Computed values

| compound | case | theory | remark | result |
|---|---|---|---|---|
| H-covered Si(001)-2×1 | reaction GeH2(g) + H* → GeH3* (insertion in a surface bond) at a surface Si atom, 2.36 nm² cell | transition-state theory on ωB97M-V//r2SCAN+rVV10 | not checked against measurements | log10 of the rate constant of crossing the barrier in s⁻¹ (from the adsorbed state, 400 °C) 10.3; log10 of the rate constant of crossing the barrier in s⁻¹ (from the adsorbed state, 600 °C) 11.1; log10 of the rate constant of crossing the barrier in s⁻¹ (from the adsorbed state, 800 °C) 11.5; log10 of the rate constant of crossing the barrier in s⁻¹ (from the adsorbed state, 1000 °C) 11.9 |
| OH-terminated α-cristobalite SiO2(101), 4.9 single SiOH/nm² | reaction O-H* + W(NtBu)2(NMe2)2 → O-W(NtBu)2(NMe2)* + HNMe2 (first ligand exchange), surface cell area 1.63 nm² | transition-state theory on ωB97M-V//r2SCAN+rVV10 | r2SCAN+rVV10 missed its lab check on barriers | log10 of the rate constant of crossing the barrier in s⁻¹ (from the adsorbed state, 100 °C) 11.1; log10 of the rate constant of crossing the barrier in s⁻¹ (from the adsorbed state, 200 °C) 11.5; log10 of the rate constant of crossing the barrier in s⁻¹ (from the adsorbed state, 300 °C) 11.7; log10 of the rate constant of crossing the barrier in s⁻¹ (from the adsorbed state, 400 °C) 11.9 |
| otherwise clean 2×1 surface of fully strained Si0.5Ge0.5(001) on Si, in-plane strain −2.0% | reaction H* + H* → H2(g) (recombinative desorption) at the two atoms of one dimer (Si-H and Ge-H), surface cell area 2.36 nm² | transition-state theory on RPBE//r2SCAN+rVV10 | r2SCAN+rVV10 missed its lab check on barriers; a higher saddle may lie on the way; one random arrangement of the alloy; other bonds change too; the reference surface relaxed to a lower form; the surface rearranged as it relaxed | log10 of the rate constant of crossing the barrier in s⁻¹ (400 °C) 0.1; log10 of the rate constant of crossing the barrier in s⁻¹ (600 °C) 3.2; log10 of the rate constant of crossing the barrier in s⁻¹ (800 °C) 5.2; log10 of the rate constant of crossing the barrier in s⁻¹ (1000 °C) 6.5 |